Ca3Mn2O6 (R-3c) by PBE+U => E_form -2.8 eV/atom
CaIrS2O (Cmcm), at 5 GPa by r2SCAN => volume per atom 16 Å3/atom
ordered Sn0.2Si0.8 (Cm) by PBEsol => a 6.908 Å, length of lattice vector b 3.999 Å, lattice constant c 16.54 Å, volumetric mass density 3.391 g cm⁻³, average nearest-neighbor distance 2.393 Å, conventional unit cell angle β 97.92 °
SnSi3C2Ge2 (Cmm2), at 7.5 GPa by PBEsol => volume per atom 15 Å3/atom
Ni3Ag2CuSn2 (Pmm2), +1% biaxial strain in the (001) plane by r2SCAN => a 4.214 Å, length of lattice vector b 4.270 Å, lattice constant c 6.587 Å, volumetric mass density 9.707 g cm⁻³, average nearest-neighbor distance 2.608 Å, shortest Ag nearest-neighbour distance 2.703 Å
GeSi5C6 (Cm), on the lattice of PbSi5C6 by PBE => hole effective mass (harmonic mean over directions) 0.445 m_0
HgSrN (P42/mmc) by PBE => volumetric mass density 7.416 g cm⁻³, average nearest-neighbor distance 2.389 Å, a 4.350 Å, lattice constant c 7.151 Å, ⟨d⟩ from the Hg site to its 2 NNs 2.175 Å
Mg3ZnO4 (P4/mmm), at 20 GPa by LDA => ⟨ε∞⟩ 3.557